Calculated properties

When the Cu_i[0] defect in K2Y4Cu4Se9 (C2/m) (38-atom cell, from the pure elements) is calculated with DFT (PBEsol) (remark: doubtful: it relaxed to a cell whose proportions differ from the given one's by over 8%), the formation energy E_f is 1.2 eV.
When substitutional vanadium on the Mn site in MnIr7 (I4/mmm) (1 in 4) is calculated with r2SCAN meta-GGA, the ΔE_sub is -1.2 eV.
When Mg4Ag3Al (P4/mmm) is calculated with HSE06 hybrid DFT, the calculated band-gap energy is 0.0 eV.
When the Cu_Cd defect in CdGe2O5 (P-1) (1 in 4) is calculated with DFT (PBEsol), the total spin magnetic moment of the cell is 1 Bohr magnetons and the maximum spin magnetic moment on a single atom is 0.623 Bohr magnetons.
When Lu3Au3Sb4 (I-43d) is calculated with DD-r2SCANH, the calculated largest gap near E_F is 0.982 eV and the calculated gap between the highest occupied and lowest unoccupied levels is 0.982 eV.
When the (010) facet of NbW2Mo3 (Cmmm) (19.0 Å film) is calculated with HISS, the electronic DOS in a window of about ±0.2 eV centered on the Fermi energy is 0.614 states/eV per atom.
We ran mBEEF on the H_O defect (site 3 of 4) in NbVO5 (Pnma) (1 in 20) (remark: doubtful: the moment doesn't fit the electron count, so bands are partly filled on this k-mesh) and found that its total spin magnetic moment of the cell is 0.833 Bohr magnetons and its maximum spin magnetic moment on a single atom is 0.183 Bohr magnetons.
When the (11-20) facet of CaMg2PBi (P3m1) (8.9 Å film) is calculated with HSE06 hybrid DFT, the calculated E_g^dir is 1.388 eV.